crystal; case; functional; mass per unit volume [g/cm³]; ω_eff of the polar phonons [cm-1]
HfO2 (polar orthorhombic, No. 29) doped with Sc and Ta on 6.25% and 6.25% of the cation sites respectively; unstressed, disorder represented by a single Hf28Sc2Ta2O64 quasirandom cell; r2SCAN+rVV10; 10.209; 312